Computed values

GaN, substitutional Tc on the Ga site, charge +1, spin 1/2, about Cs symmetry, nucleus: Ga with 4 N at 1.93 to 1.98 Å, 3.15 Å from the atom with the most spin, mean of 4 alike by hybrid DFT (HSE06) (remark: the isotropic part lacks core polarization) → ⁶⁹Ga A-tensor eigenvalue of least magnitude 16.8 MHz, middle principal value of A(⁶⁹Ga) by magnitude 17.2 MHz, ⁶⁹Ga A-tensor eigenvalue of largest magnitude 22.5 MHz
beta-Ga₂O₃ [C2/m], substitutional F on the O site neighboring substitutional Ti on the Ga site, charge +1, spin 1/2, on the O site with 3 Ga at a mean 1.91 Å and the Ga site with 6 O at a mean 2.00 Å, about C1 symmetry, nucleus: Ga with 4 O at 1.82 to 1.87 Å, 3.39 Å from the atom with the most spin by hybrid DFT (HSE06) (remark: the isotropic part lacks core polarization) → ⁶⁹Ga A-tensor eigenvalue of least magnitude 19.6 MHz, middle principal value of A(⁶⁹Ga) by magnitude 19.9 MHz, ⁶⁹Ga A-tensor eigenvalue of largest magnitude 22.5 MHz